First-principles data

Task: estimate the DFT-r2SCAN result for an O atom (bonded to 1 In and 2 Ga; 3.98 Å from the defect) at an O vacancy holding two H (charge +2; as one H on metal and a hydroxyl; the missing O was bonded to 2 In and 1 Ga; nearest metals Ga at 1.7 Å, In at 2.0 Å, In at 2.4 Å, Ga at 3.3 Å and Zn at 3.8 Å) in a-InGaZnO₄ (low density, 4.75 g/cc) (remark: not checked against measurements; a learned potential made the glass; without the cell's charged background, about 0.2 eV higher per unit of positive charge; with the core hole its sign may differ).
Answer: initial-state O 1s core-level shift (CLS) from the mean O binding energy in the defect-free film 0.15 eV and change in the atom's initial-state O 1s binding energy on introducing the defect -0.02 eV